Task: estimate the HSE result for AgTe2 (space group Pa-3, no. 205).
Answer: theoretical electronic band gap 0.00 eV